DFT results

With HSE06 hybrid DFT, we obtain for an O vacancy with added 2 F near the interface of SiO2 on Si0.75Ge0.25(110) strained to Si (0.3 Å deep in a-SiO2, measured from interface 1) (remark: one site in one model; shallow levels aren't counted) an equilibrium defect charge state across the full band gap of Si0.75Ge0.25 of 0.00 e.